First-principles data

PbGeS$_{3}$ (P2$_{1}$/c) by r²SCAN+rVV10 → energy of a vacancy of S in a face 1.65 eV
Bi$_{3}$InS$_{6}$ (R3m) by r²SCAN+rVV10 → energy of a vacancy of S in a face 1.13 eV